DFT results

Crystal & Space group & System & Theory & Remark & Result \\
\hline
wurtzite gallium nitride & No. 186 & point defect N_Ga, net spin 1 μB at charge +1 and 0 μB at charge 0 & r2SCAN & this method missed its lab check & E(+1/0) - E_VBM 1.38 eV; E_CBM - E(+1/0) 0.98 eV \\
Cl_S–V_S complex with both defects in the same S plane of free-standing monolayer 2H-WS2 & - & - & HSE06 & such values missed their lab check & E(+1/0) - E_VBM 0.97 eV; E_CBM - E(+1/0) 1.39 eV; vacuum-referenced (+1/0) charge transition level -5.14 eV; E(0/-1) - E_VBM 2.06 eV; E_CBM - E(0/-1) 0.30 eV; vacuum-referenced (0/-1) charge transition level -4.05 eV \\
free-standing MoSi2N4 monolayer with N at the Si site & - & - & dielectric-dependent range-separated hybrid r2SCAN & an unsure charge correction; such values missed their lab check & E(-1/-2) - E_VBM 2.59 eV; E_CBM - E(-1/-2) 0.26 eV; vacuum-referenced (-1/-2) charge transition level -3.44 eV \\
monoclinic hafnium oxide & No. 14 & Ti_Hf-C_O pair, in its lowest form at each charge & HSE06 & its two charges lie on unlike sites or axes; not checked against measurements & E(+2/-2) - E_VBM 3.20 eV; pressure coefficient of the (+2/-2) transition level relative to the valence band maximum 7 meV/GPa; rate of change with pressure of EC − ET for the (+2/-2) level -7 meV/GPa \\
ferroelectric lithium niobate & - & point defect Cl_O & r2SCAN with HSE06 band edges + a polaron self-interaction correction & the host's gap is unsure; this method missed its lab check & E(+1/0) - E_VBM 4.32 eV; E_CBM - E(+1/0) 0.71 eV \\
beta-gallium oxide & No. 12 & point defect Li_Ga, in its lowest form at each charge & HSEsol & its two charges lie on unlike sites or axes; not checked against measurements & E(-1/-2) - E_VBM 1.56 eV; pressure coefficient of the (-1/-2) transition level relative to the valence band maximum 11 meV/GPa; rate of change with pressure of EC − ET for the (-1/-2) level 34 meV/GPa \\
hydrogen adatom on a single layer of InSe in vacuum, with no substrate & - & - & dielectric-dependent range-separated hybrid r2SCAN & the same atoms are lower as another defect; such values missed their lab check & E(+1/0) - E_VBM 2.21 eV; E_CBM - E(+1/0) 0.97 eV; vacuum-referenced (+1/0) charge transition level -4.74 eV; E(0/-1) - E_VBM 2.31 eV; E_CBM - E(0/-1) 0.87 eV; vacuum-referenced (0/-1) charge transition level -4.64 eV \\
interstitial Ni inside the layer in free-standing monolayer 2H-MoTe2 & - & - & r2SCAN+rVV10 with spin–orbit coupling & such values missed their lab check & E(+1/0) - E_VBM -0.23 eV; E_CBM - E(+1/0) 1.27 eV; vacuum-referenced (+1/0) charge transition level -5.18 eV; E(0/-1) - E_VBM 1.11 eV; E_CBM - E(0/-1) -0.08 eV; vacuum-referenced (0/-1) charge transition level -3.83 eV \\